According to GGA-PBEsol, orthorhombic Mg2AlSi2 [#71] (+0.8% uniaxial strain along [010]) has a density of states within about 0.2 eV of the Fermi level of 0.363 states/eV per atom, an energy relative to the unstrained cell of 0.535 meV/atom and a uniaxial stress, positive in tension of 1.062 GPa.

At the r²SCAN level, monoclinic Nb10Mo [#12] shows a volume of 17.8 Å³ per atom.

According to r²SCAN, GaBAl3O8 [Cm] has a density of 3.873 g/cm³, a mean distance to the nearest neighbour of 1.694 Å, a lattice constant a of 9.911 Å, a lattice constant b of 5.549 Å, a lattice constant c of 4.785 Å and a β of the conventional cell of 109.4 °.

According to MACE-MPA-0 (machine-learned potential), orthorhombic HfGe3 [#63] has a volume of 18.2 Å³ per atom.

According to r²SCAN, tetragonal Pd7In [#139] (-1.5% uniaxial strain along [001]) has a density of states within about 0.2 eV of the Fermi level of 1.193 states/eV per atom and a uniaxial stress, positive in tension of -1.073 GPa.

According to rVV10, C7Br5N [Pc] has an energy of formation of 0.17 eV per atom.

At the GGA-PBEsol level, trigonal KMgBiCl6 [#149] (at 3 GPa) shows a volume of 25.8 Å³ per atom.

At the TASK level, Mg5CoS6 [C2/m] shows a largest spin moment on one atom of 2.560 μB.

According to DFT-LDA, CuZnO2 [Pmmn] has a density of states within about 0.2 eV of the Fermi level of 0.703 states/eV per atom.

According to HSE, cubic Hf2Cu6C [#225] has a density of states within about 0.2 eV of the Fermi level of 0.419 states/eV per atom.

At the r²SCAN level, hexagonal Sc3SnN2 [#194] (at 6 GPa) shows a calculated band gap of 0.00 eV.

At the AM05 level, MgHgSn2Sb4 [I-4] (remark: doubtful: it includes the strain energy of another functional's geometry) shows an energy of formation of -0.04 eV per atom.

According to GGA-PBEsol, tetragonal ScAuAg [#107] has an elastic constant C13 of 86.30 GPa, an elastic constant C33 of 217.5 GPa, an elastic constant C44 of 59.64 GPa and a Poisson's ratio (Hill average) of 0.325.

At the DFT-LDA level, cubic Kr [#225] (at 2 GPa) shows a calculated band gap of 7.04 eV. Measurements on Kr (solid, Fm-3m) at ambient pressure find a band gap of 11.7 eV (20 K, optical absorption).

According to HSE, tetragonal Sr2Zn4Ga3Sn [#115] (remark: doubtful: it includes the strain energy of another functional's geometry) has an energy of formation of -0.35 eV per atom.

According to r²SCAN, orthorhombic TiSiO4 [#65] (on the lattice of GeSiO4) has a static permittivity of 32.4. In experiments on Ti0.5Si0.5O2 (alloy), the static permittivity is 23 (sol-gel film calcined at 600 C, 0.5 kHz to 13 MHz, approximate).

At the r²SCAN level, tetragonal Sb2InSn [#123] (-1% biaxial strain in the (001) plane) shows a volume of 28.0 Å³ per atom.

At the GGA-PBEsol level, tetragonal FeRh2Al3 [#123] shows a density of 7.560 g/cm³, a mean distance to the nearest neighbour of 2.510 Å, a lattice constant a of 2.924 Å, a lattice constant c of 8.803 Å and a mean distance from the Rh site to its 14 nearest neighbours of 2.726 Å.

According to r²SCAN, CdSn2ZnO4 [Cmmm] has a volume of 14.5 Å³ per atom.

According to LDA+U, triclinic C10H24Cu2N4O8 [#2] (at 2 GPa) (remark: not the ground state; doubtful) has a mean electron mass of 4.25 electron masses.

At the SCAN+rVV10 level, tetragonal Cr3Al4 [#139] shows a density of states within about 0.2 eV of the Fermi level of 0.336 states/eV per atom, a spin polarisation near the Fermi level of -23.28 % and a largest spin moment on one atom of 2.203 μB.

According to MACE-MPA-0 (machine-learned potential), trigonal Fe3Co4Pd3 [#156] has an elastic constant C44 of 41.73 GPa, a Poisson's ratio (Hill average) of 0.396, a longitudinal speed of sound in a polycrystal of 4.748 km/s, a transverse speed of sound in a polycrystal of 1.971 km/s and an elastic Debye temperature of 283.2 K.

According to r²SCAN, monoclinic ordered Mg0.25Zn0.75Se [#6] has a calculated band gap of 2.11 eV.

According to r²SCAN, Ga2PAs [P3m1] (on the lattice of In2PAs) has a lowest optical phonon at the zone centre (negative if imaginary) of 52.15 cm⁻¹.

According to HSE12, trigonal ordered Ga0.5Al1.5NP [#156] (-0.75% biaxial strain in the (11-20) plane) has a calculated band gap of 0.32 eV.

At the HSE level, tetragonal Sc4TiCd5 [#123] (+0.5% biaxial strain in the (110) plane) shows a net moment of 0.14 μB per atom.

According to GGA-PBEsol, trigonal IrNi3Cu2 [#164] has a volume of 11.4 Å³ per atom.

At the r²SCAN level, orthorhombic CdSnZn2O4 [#25] shows a lattice constant a of 5.598 Å, a lattice constant b of 5.671 Å, a lattice constant c of 4.114 Å, a density of 5.415 g/cm³ and a mean distance to the nearest neighbour of 2.047 Å.

According to r2SCAN+D3(BJ), triclinic C10H8Cl2CuI2N2 [#2] (+0.5% uniaxial strain along [100]) has a net moment of 0.04 μB per atom.

According to GGA-PBEsol, rhombohedral ordered Mg0.875Cd0.125O [#166] has a volume of 9.8 Å³ per atom.

At the PET-OMAD-S (machine-learned potential) level, tetragonal Ca4PS2Cl [#139] shows an elastic constant C44 of 27.78 GPa, a Poisson's ratio (Hill average) of 0.224, a longitudinal speed of sound in a polycrystal of 6.158 km/s, a transverse speed of sound in a polycrystal of 3.671 km/s and an elastic Debye temperature of 425.4 K.

At the HSE level, rhombohedral Ge6TiTe8 [#148] shows a calculated smallest direct gap of 1.083 eV.